Simulation summary

compound; case; theory; remark; result
β-Si3N4(10-10) slab terminated by 4.5 NH2 and 4.5 NH per square nanometer of surface; "surface Si atom (bonded to 4 N; 1.7 Å below the surface's top heavy atom; one of 6 alike)"; r2SCAN ΔSCF on r2SCAN+rVV10 geometries; its lab check passed, but had no case like this; "Si 2p3/2 ionization potential (IP, relative to vacuum, aligned to one experimental line) 105.68 eV; XPS chemical shift of Si 2p3/2 from the substrate component 0.11 eV; Si 2p3/2 CLS in the initial-state approximation, relative to the substrate peak -0.01 eV; Si 2p3/2 final-state shift vs. the substrate line 0.12 eV"
amorphous SiO2 with a surface OH density of 4.1 nm⁻²; "Si atom (in C4H12NSi; bonded to 2 H and N, and to O of the surface) of the adsorbed product of the step O-H* + SiH2(NEt2)2 → O-SiH2(NEt2)* + HNEt2, adsorbed at an areal density of 0.69/nm²"; PBEsol ΔSCF on r2SCAN+rVV10 geometries; "its lab check passed, but had no case like this; one small patch, and a learned potential made the glass; the surface is metastable, as it has a lower form; the product may have lower forms"; "EB(Si 2p3/2) (adsorbate-free surface E_vac = 0, calibrated to one experimental line) 107.32 eV; XPS chemical shift of Si 2p3/2 from the substrate component -1.27 eV"
Si(100)-(2×1), with one H on each dimer atom; "surface Si atom (bonded to 3 Si, and to C of the adsorbate; level with the adsorbate-free surface's top heavy atom) beside reacted C2H4 (turned into C2H5 (with H from the slab, on Si)), coverage 0.85 per nm²"; HSE06 ΔSCF on r2SCAN+rVV10 geometries; other products may be lower; "EB(Si 2p3/2) (adsorbate-free surface E_vac = 0, calibrated to one experimental line) 104.10 eV; XPS chemical shift of Si 2p3/2 from the substrate component 0.19 eV"
clean Pt(111); "Si atom (in C3H9Si; bonded to 3 C, and to Pt of the surface) of reacted SiMe3Cl (split into C3H9Si (on Pt) and Cl (on Pt)), adsorbed at an areal density of 0.94/nm²"; PBEsol ΔSCF on r2SCAN+rVV10 geometries; "its lab check passed, but had no case like this; other products may be lower"; Si 2p3/2 binding energy (referenced to the Fermi level, calibrated to one measured line) 99.09 eV
TaN(100) (cubic, clean, distorted); Si atom (bonded to 4 H, and to N of the surface) of intact adsorbed SiH4, adsorbed at an areal density of 0.65/nm²; PBEsol ΔSCF on r2SCAN+rVV10 geometries; "its lab check passed, but had no case like this; the thin slab distorts; the surface is metastable, as it has a lower form; the slab is probably too thin, so it may be 0.4 eV off; at best metastable, as a reacted form is lower"; Si 2p3/2 binding energy (referenced to the Fermi level, calibrated to one measured line) 101.38 eV
Ru(0001)-(2×2) with 0.25 ML of O in hcp sites; Si atom (bonded to H and 3 N) of intact adsorbed SiH(NMe2)3, adsorbed at an areal density of 0.99/nm²; PBEsol ΔSCF on r2SCAN+rVV10 geometries; "its lab check passed, but had no case like this; at best metastable, as a reacted form is lower"; Si 2p3/2 binding energy (referenced to the Fermi level, calibrated to one measured line) 101.30 eV
bare NiSi(010), in the setting Pnma, whose b is the shortest axis; "surface Si atom (bonded to 4 Ni and Si, and to Si of the adsorbate; 0.1 Å above the adsorbate-free surface's top heavy atom) beside intact adsorbed SiH3, coverage 0.89 per nm²"; PBEsol ΔSCF on r2SCAN+rVV10 geometries; "its lab check passed, but had no case like this; the thin slab distorts; the surface is metastable, as it has a lower form; at best metastable, as a reacted form is lower"; "Si 2p3/2 binding energy (referenced to the Fermi level, calibrated to one measured line) 99.46 eV; XPS chemical shift of Si 2p3/2 from the substrate component -0.31 eV"
clean CoSi2(111) surface with Si–Co–Si trilayer termination; "surface Si atom (bonded to 3 Co and 3 Si, and to Ta of the adsorbate; level with the adsorbate-free surface's top heavy atom) beside intact adsorbed TaCl5, adsorbed at an areal density of 0.91/nm²"; RPBE ΔSCF on r2SCAN+rVV10 geometries; "its lab check passed, but had no case like this; at best metastable, as a reacted form is lower"; "Si 2p3/2 binding energy (referenced to the Fermi level, calibrated to one measured line) 98.78 eV; XPS chemical shift of Si 2p3/2 from the substrate component -0.71 eV"